Simulation summary

formula; symmetry; case; method; remark; mean phonon-defect scattering rate from the mass change alone (2 THz) [ns⁻¹]; mean phonon-defect scattering rate from the mass change alone (3 THz) [ns⁻¹]; mean phonon-defect scattering rate from the mass change alone (4 THz) [ns⁻¹]; mean phonon-defect scattering rate from the mass change alone (6 THz) [ns⁻¹]; mean phonon-defect scattering rate from the mass change alone (8 THz) [ns⁻¹]; mean phonon-defect scattering rate from the mass change alone (12 THz) [ns⁻¹]
3C-SiC; F-43m; C-site Cd, charge +1, 3 unpaired electrons, no free-carrier scattering, 1e20 defects/cm³; HSE06 (partly with r2SCAN force constants) + T-matrix and Boltzmann transport; "the same calculation in r2SCAN missed its lab check on dopants that give free carriers; leaves out scattering by the defect's spin or reorientation; from a small supercell, whose images affect the defect strongly"; 1.1; 8.6; 61; 330; 86; 71